DFT results

monoclinic hafnium(IV) oxide (P2<sub>1</sub>/c, monoclinic), Ni in an interstitial position, charge -1, spin 1/2, about C1 symmetry, nucleus: Hf with 7 O at 2.04 to 2.29 Å, 4.24 Å from the atom with the most spin by DFT-HSE06 (remark: hardly checked against measurements for such a metal; this charge is never the stable one; the orbital term is left out, and may be large; the isotropic part lacks core polarization) => ¹⁷⁷Hf principal hyperfine coupling constant (smallest in magnitude) 40.1 MHz, intermediate-magnitude principal value of the ¹⁷⁷Hf hyperfine tensor 41.0 MHz, ¹⁷⁷Hf principal hyperfine coupling constant (largest in magnitude) 43.8 MHz
HfZrO<sub>4</sub> (hafnium zirconate) (Pc, monoclinic), substitutional Ti impurity at the Hf site, polar orthorhombic phase, Hf and Zr in alternate (001) planes, charge -1, spin 1/2, about C1 symmetry, nucleus: Hf with 7 O at 2.04 to 2.30 Å, 3.75 Å from the atom with the most spin by DFT-HSE06 (remark: hardly checked against measurements for such a metal; the isotropic part lacks core polarization) => ¹⁷⁷Hf principal hyperfine coupling constant (smallest in magnitude) 1.03 MHz, intermediate-magnitude principal value of the ¹⁷⁷Hf hyperfine tensor 1.08 MHz, ¹⁷⁷Hf principal hyperfine coupling constant (largest in magnitude) 1.50 MHz